Computed values

Within r2SCAN+SOC, orthorhombic BaSrHfS4 in Cmmm (+0.5% biaxial strain parallel to (001)) is found to have a V/N of 26.9 Å³/atom.
SrTiN2O8 in C2/c was studied in r2SCAN, where its E_f equals -1.32 eV per atom.
MgRh2Zn3Si2 in P3m1 was studied in r2SCAN, where its a-axis length equals 4.062 angstrom, its lattice parameter c equals 8.348 angstrom, its calculated density equals 6.716 g/cm^3 and its average nearest-neighbor distance equals 2.508 angstrom.
Within r2SCAN, trigonal HfV2SiC4 in P3m1 (pressure: 16 GPa) is found to have an a-axis length of 3.269 angstrom, a lattice parameter c of 9.673 angstrom, a calculated density of 6.614 g/cm^3, an average nearest-neighbor distance of 1.903 angstrom, a min. Si–1NN distance of 1.809 angstrom and a longest Si–neighbour distance in the first coordination sphere of 1.952 angstrom.
rhombohedral PtIn2SnO6 in R3 was studied in r2SCAN, where its electronic density of states near the Fermi level (within about 0.2 eV) equals 0.408 states/eV per atom.
rhombohedral Pt2Ge3Se5 in R-3m (pressure: 12 GPa) was studied in v2-sregTM (remark: doubtful), where its electronic density of states near the Fermi level (within about 0.2 eV) equals 0.387 states/eV per atom.
triclinic C4H8N10O8 in P-1 was studied in HSE06+D3(BJ) (remark: doubtful), where its conduction-band effective mass equals 4.27 mₑ.
beta-zinc tetraborate was studied in MS1 (remark: doubtful: the cell isn't fully relaxed), where its E_f equals -2.31 eV per atom.
Within PBEsol, trigonal RhCo4Ni in P3m1 is found to have a calculated density of 9.915 g/cm^3, an average nearest-neighbor distance of 2.448 angstrom, an a-axis length of 2.527 angstrom, a lattice parameter c of 12.03 angstrom and an average Rh-site bond length (12 nearest neighbors) of 2.548 angstrom.
Within r2SCAN, trigonal Pb3HfTiMnO9 in P3m1 is found to have a V/N of 12.5 Å³/atom.
rhombohedral Au2Mg3 in R-3m was studied in RPA@r2SCAN, where its E_f equals -0.25 eV per atom.
rhombohedral ZnSnBr6 in R-3 was studied in HSE06 (remark: doubtful: it includes the strain energy of another functional's geometry), where its E_f equals -0.75 eV per atom.